DFT results

HSE06 hybrid DFT gives Fe on the Y site in cubic Y2O3 (space group Ia-3) (ground-state structure at each charge state q) (remark: the supercell may bias an open shell's anisotropy; not checked against measurements) a lowest principal value of the force dipole tensor at defect charge q = +1, Fermi level at the top of the valence band (positive when it dilates the crystal) of -18.5 eV, a second-largest principal value of the elastic dipole tensor Pij at q = +1 with the Fermi level at the valence band edge (positive sign for expansion) of -11.9 eV and a maximum principal elastic dipole, charge +1, EF − E_VBM = 0 (positive for expansion) of -9.7 eV.